rock salt gallium(III) arsenide (No. 225) | DFT-PBEsol | bulk modulus: 83 GPa [experimental value: GaAs (phase not stated): bulk modulus 78.4 GPa (single crystal, 77.4 K, from single-crystal elastic constants)]
Mo4S5Se3 (P3m1), neutral Se-on-S antisite (site 4 of 5), 36-atom cell, from the pure elements | RPBE (remark: doubtful: it includes the strain energy of another functional's geometry) | formation energy: 0.6 eV
1T-CCl2Sc2 (No. 164), two-dimensional crystal, 2 monolayers | rVV10 | ionization potential: 6.1 eV
ScAlN2 (R3m), (11-20) surface, 11.5 Å film | DFT-PBE | electron affinity: 2.2 eV
W2Si3Ge (Amm2) | DFT-r2SCAN | density of states within about 0.4 eV of the Fermi level: 0.125 states/eV per atom
WSSe, sheet | HSE06@PBE (remark: doubtful) | electron affinity: 3.6 eV
magnesium antimonate (100) (No. 136), 9.4 Å slab | r2SCAN+D4 | electron affinity: 6.3 eV
AuCuHf4 (100) (No. 12), 17.2 Å slab | revPBE | work function: 3.2 eV
ordered Si0.625Ge0.375 (No. 215), Sb replacing Si (Sb_Si) (next to 3 Ge and 1 Si), dopant: Sb, 20% | GFN1-xTB (tight binding) | calculated gap between filled and empty levels: 0.000 eV
AgCa, (001)-cut slab, roughly 14 angstroms thick | DFT-r2SCAN | density of states within about 0.2 eV of the Fermi level: 0.595 states/eV per atom
HfRu, (110)-cut slab, around 9 angstroms thick, outermost hafnium swapped out for zirconium | DFT-PBEsol | density of states within about 0.2 eV of the Fermi level: 0.712 states/eV per atom
ordered Ta0.5Nb0.5N (No. 8), Mo replacing Ta (Mo_Ta) (site 2 of 2), 1 out of 8 | DFT-PBEsol | lattice constant a: 10.60 Å | lattice constant b: 2.883 Å | lattice constant c: 5.767 Å | mean distance from the doped site to its 6 nearest neighbours: 2.205 Å | change in volume per atom: -0.468 %
Fe2MnNi (110) (No. 123), 3.4 Å slab | DFT-PBE | work function: 4.5 eV
ordered Na0.75Li0.25NbO3 (No. 146) | DFT-PBE (remark: doubtful: it includes the strain energy of another functional's geometry) | energy of mixing from LiNbO3 and NaNbO3 in the R3c structure: 11.90 meV/atom
Cs4I8In3Tl (No. 164) | DFT-PBE | formation energy: -1.1 eV per atom
fluorite-type CoSi2 (Fm-3m), neutral Si vacancy, 48-atom cell | DFT-PBE | density of states within about 0.4 eV of the Fermi level: 0.438 states/eV per atom